Simulation summary

[r²SCAN] NSc6Sn2 (Fm-3m): V/N = 20.1 A^3/atom
[HSE] F6SnSr (R-3m): median energy of optical transitions = 16.19 eV
[HISS] Ag5IrSc6(0 1 0) surface (Cmmm), 21.4 Å slab: mean density of states in a window of roughly ±0.2 eV centred on EF = 0.500 states/eV per atom
[DFT-LDA] CsYIn2Br6 (R3), neutral In interstitial, 30-atom cell, from the pure elements (remark: doubtful: it includes the strain energy of another functional's geometry): ΔEf = 1.87 eV
[r²SCAN] Sc5SiTe5 (P-1), neutral scandium vacancy (site 2 of 3), 33 atoms per supercell: mean density of states in a window of roughly ±0.4 eV centred on EF = 0.167 states/eV per atom
[r²SCAN+rVV10] F4In2Pb (I4/mmm), ultrathin sheet, 2 layers thick: computed minimum direct band gap = 2.030 eV
[GGA-PBEsol] Au3BiNa2RbSb (R3m): density = 8.200 g/cc, avg. NN distance rNN = 2.954 Å, lattice parameter along the a axis = 5.835 Å, c = 21.69 Å, average distance d_avg from Bi to the 3 nearest atoms = 2.789 Å, average distance d_avg from Sb to the 3 nearest atoms = 2.693 Å
[r²SCAN] AgAuNi4Sn8 (C2/m): average distance d_avg from Au to the 8 nearest atoms = 2.825 Å, average distance d_avg from Ag to the 8 nearest atoms = 2.833 Å
[GGA-PBEsol] Ag4Zn3 (I4/mmm): V/N = 15.4 A^3/atom
[r²SCAN+D3(BJ)] Hf2STe3 (C2/m), ultrathin sheet, 2 layers thick: cleaving energy = 0.28 J/m²
[HSE] CsRbSbTl (Imm2): lattice parameter along the a axis = 4.645 Å, b-axis length = 6.377 Å, c = 12.07 Å, density = 5.058 g/cc, avg. NN distance rNN = 3.424 Å, minimum distance between any two atoms = 2.988 Å
[r²SCAN] AlGaHf2Pt12 (I4/mmm): density = 18.75 g/cc, avg. NN distance rNN = 2.777 Å, lattice parameter along the a axis = 5.610 Å, c = 15.73 Å, average distance d_avg from Ga to the 12 nearest atoms = 2.785 Å, average distance d_avg from Al to the 12 nearest atoms = 2.779 Å
[HSE] PdSr2(0 0 1) surface (Pnma), 4.8 Å slab (remark: doubtful: it includes the strain energy of another functional's geometry): E_surf = 0.24 J/m²
[vdW-DF-cx] HfO8SiSn2 (I-4m2), neutral silicon vacancy, 48 atoms per supercell: total spin magnetic moment of the cell = 4 μB, maximum atom-resolved spin moment = 0.725 μB
[HSE] OZn(1 1 0) surface (I4cm), 13.5 Å slab: ionization potential = 6.82 eV; vs lab value: OZn (P63mc): ionisation energy = 7.3 eV (n-type, depends on adsorbed gases)
[MACE-MPA-0 (machine-learned potential)] Ge2Lu2O7 (C2/m): bulk modulus B = 142 GPa